Simulation summary

DFT-PBEsol gives Cs2HgS2O6 in R-3m a heat of formation of -1.42 eV per atom.